{"compound": "2H-tin disulfide", "system": "nanosheet, 2-layer stack", "method": "PBE+D3(BJ)", "energy of cleavage [J/m²]": 0.3}
{"compound": "full-Heusler Co2MnGa", "system": "Fe-on-Mn substitution, 1/8 substitution", "method": "DFT (PBEsol)", "a-axis lattice constant [Å]": 5.634, "average of the 8 shortest interatomic distances from the doping site [Å]": 2.428, "ΔV_atom/V_atom [%]": 0.015}